{"formula": "AlN3ScY", "sg": "P3m1, #156", "xc": "PBEsol", "elastic constant C33 [GPa]": 428.9, "elastic constant C44 [GPa]": 125.0}
{"formula": "CaLiMg2", "sg": "P4/mmm, #123", "xc": "PBE", "elastic constant C33 [GPa]": 40.20, "elastic constant C44 [GPa]": 23.59, "Poisson's ratio from the Hill-averaged bulk and shear moduli": 0.223, "longitudinal sound velocity v_l (polycrystalline) [km/s]": 5.579, "transverse acoustic velocity v_T in polycrystalline form [km/s]": 3.329, "Debye temperature Θ_D from the average sound velocity [K]": 371.1}
{"formula": "ordered Sc2In0.5Ga0.5", "sg": "P-6m2, #187", "xc": "PBE", "elastic constant C33 [GPa]": 128.8, "elastic constant C44 [GPa]": 44.94}
{"formula": "Ge2PbSi", "sg": "R3m, #160", "xc": "PBE", "elastic constant C33 [GPa]": 91.31, "elastic constant C44 [GPa]": 26.21}
{"formula": "C3HfTa2", "sg": "P-3m1, #164", "xc": "PBE", "elastic constant C33 [GPa]": 541.6, "elastic constant C44 [GPa]": 241.4}
{"formula": "Y2ScAlN4", "sg": "R3m", "xc": "PBE", "elastic constant C33 [GPa]": 379.3, "elastic constant C44 [GPa]": 110.3, "Poisson's ratio from the Hill-averaged bulk and shear moduli": 0.263, "longitudinal sound velocity v_l (polycrystalline) [km/s]": 7.814, "transverse acoustic velocity v_T in polycrystalline form [km/s]": 4.433, "Debye temperature Θ_D from the average sound velocity [K]": 634.8}
{"formula": "CGa2O", "sg": "R3m, #160", "xc": "PBEsol", "elastic constant C33 [GPa]": 238.5, "elastic constant C44 [GPa]": 60.73}
{"formula": "Al3NiPt", "sg": "P3m1, #156", "xc": "PBE", "elastic constant C33 [GPa]": 293.5, "elastic constant C44 [GPa]": 76.86}